DFT-PBE predicts that GaY2H9 [P-3m1] has a CBM effective mass of 0.86 mₑ.
DFT-PBE gives K4LiInF8 [C2/m] a CBM effective mass of 0.86 mₑ.
DFT-PBEsol predicts that ordered Ge0.5Sn1.5SiN4 [C2] (+1.5% isotropic strain within the (001) plane) has a CBM effective mass of 0.20 mₑ.
DFT-PBE gives ordered Ga0.75Al0.25P [R3m] (pressure: 6 GPa) a CBM effective mass of 0.40 mₑ.
DFT-PBEsol gives cubic perovskite CsSnBr3 (remark: doubtful: the gap is so narrow that the bands may be inverted) a CBM effective mass of 0.07 mₑ.
WC gives a sheet of CdSeMoO6 a CBM effective mass of 2.21 mₑ.
DFT (LDA) predicts that Hf3SnO8 [P-43m] (pressure: 5 GPa) has a CBM effective mass of 0.91 mₑ.
AM05 predicts that GaScO3 [R3c] (at the lattice parameters of GaAlO3) (remark: doubtful) has a CBM effective mass of 2.43 mₑ.
Experimentally, CdS (phase not stated) has an electron mass of 0.21 m_e (weighted average over directions). DFT-PBEsol predicts that CdS [P63mc] has a CBM effective mass of 0.11 mₑ.
DFT-r2SCAN predicts that ordered In0.375Ga0.625N [Pm] has a CBM effective mass of 0.13 mₑ.
DFT-PBE gives ordered Ba0.5Ca0.5TiO3 [P4mm] (+3% isotropic strain within the (001) plane) (remark: doubtful) a CBM effective mass of 0.67 mₑ.
DFT-r2SCAN gives LiLa2FeO6 [R-3] a CBM effective mass of 1.49 mₑ.
DFT-PBE predicts that hexagonal La2O3 [P-3m1] (+2% uniaxial strain along [0001]) has a CBM effective mass of 1.48 mₑ.
mBJ predicts that high-temperature Ru2Ge3 (+1.5% biaxial strain parallel to (001), zero out-of-plane strain) (remark: doubtful: the gap is so narrow that the bands may be inverted) has a CBM effective mass of 2.04 mₑ.
rev-vdW-DF2 predicts that Sr2AlBiO6 [Fm-3m] has a CBM effective mass of 0.18 mₑ.
DFT-PBE predicts that Ca2ScVO6 [I4/m] (+2% biaxial strain parallel to (001), zero out-of-plane strain) has a CBM effective mass of 1.00 mₑ.